Simulation summary

Q: What does r2SCAN give for tetragonal Pu2CaSe4 (No. 122)?
A: The magnetisation is 0.67 T.

Q: What does r²SCAN+rVV10 give for C24H32N2NiO10 (P-1)?
A: The magnetisation is 0.039 T.